Crystal; System; Functional; Remark; Result
a-SiO2 (4.1 OH/nm²); "reaction O-[C3H9Si]* + Ru(EtCp)2 → O-Ru(EtCp)* + [C3H9Si]EtCp (Ru(EtCp)2 = bis(ethylcyclopentadienyl)ruthenium) at a full inhibitor layer of (diethylamino)trimethylsilane (bound by SiMe3(NEt2) + H* → SiC3H9* + C4H11N; 2.8 per nm²), 1.45 nm² periodic slab, gas held at 10 Pa"; transition-state theory on rev-vdW-DF2//r2SCAN+rVV10; "not checked against measurements; a structure isn't fully relaxed; from a constrained structure, not a true saddle; one patch of a glass that a learned potential made; the slab has a lower form; with estimated vibrations"; "Arrhenius E_a of the reaction from the adsorbed state at 250 °C 2.84 eV; decadic logarithm of the rate coefficient in s⁻¹ for reaction out of the adsorbed state at 250 °C -16.3; log10 of the reaction probability per surface collision at 250 °C -30.5"
a-Si3N4 slab terminated by NH2 (4.3 nm⁻²) and NH (4.3 nm⁻²); "reaction Si(OH)(OtBu)3 → C12H27O4Si* + H* (by O-H scission, opening one of the surface's Si-N bonds; Si(OH)(OtBu)3 = tris(tert-butoxy)(hydroxy)silane), 1.16 nm² periodic slab, gas held at 10 Pa"; transition-state theory on optB88-vdW//r2SCAN+rVV10; "r2SCAN+rVV10 missed its lab check on sticking probabilities; a lower path may exist; crowded by its periodic images; its edge-sharing tetrahedra may be unusually reactive; one patch of a glass that a learned potential made; the slab has a lower form"; "Arrhenius E_a of the reaction from the adsorbed state at 250 °C 0.80 eV; decadic logarithm of the rate coefficient in s⁻¹ for reaction out of the adsorbed state at 250 °C 4.9; log10 k_r (reverse reaction, k_r in s⁻¹) at 250 °C 1.8; log₁₀ of the forward reaction rate per surface site (s⁻¹) at 250 °C, back reaction ignored 4.0"
bare W(110) slab; "reaction [C5H14NSi]* + Mo(NtBu)2(NMe2)2 → NMe2* + [C5H14NSi]Mo(NtBu)2(NMe2)* (Mo(NtBu)2(NMe2)2 = bis(tert-butylimido)bis(dimethylamido)molybdenum) at a full inhibitor layer of (dimethylamino)trimethylsilane (bound by SiMe3(NMe2) → SiC5H14N* + ½ H2; 2.0 per nm²), 1.48 nm² periodic slab, gas held at 10 Pa"; transition-state theory on r2SCAN+rVV10; "not checked against measurements; with estimated vibrations"; "Arrhenius E_a of the reaction from the adsorbed state at 250 °C 2.05 eV; base-10 logarithm of the Arrhenius A factor for reaction from the adsorbed precursor state in s⁻¹ at 250 °C 9.3; decadic logarithm of the rate coefficient in s⁻¹ for reaction out of the adsorbed state at 250 °C -10.5; log10 k_r (reverse reaction, k_r in s⁻¹) at 250 °C -0.6; log₁₀ of the forward reaction rate per surface site (s⁻¹) at 250 °C, back reaction ignored -20.5"
amorphous Al2O3 with 7.2 OH per nm²; "reaction O-H* + WF6 → O-WF5* + HF at a full inhibitor layer of acetic acid (bound by AcOH + OH* → C2H3O2* + H2O; 5.4 per nm²), less one molecule per cell,, 1.11 nm² cell, gas at 10 Pa"; transition-state theory on ωB97M-V//r2SCAN+rVV10; "not checked against measurements; one patch of a glass that a learned potential made; the reference layer relaxed to a lower form; the slab has a lower form; with estimated vibrations"; "Arrhenius E_a of the reaction from the adsorbed state at 400 °C 1.71 eV; decadic logarithm of the rate coefficient in s⁻¹ for reaction out of the adsorbed state at 400 °C -1.8; log10 k_r (reverse reaction, k_r in s⁻¹) at 400 °C 6.9; log10 of the reaction probability per surface collision at 400 °C -14.1"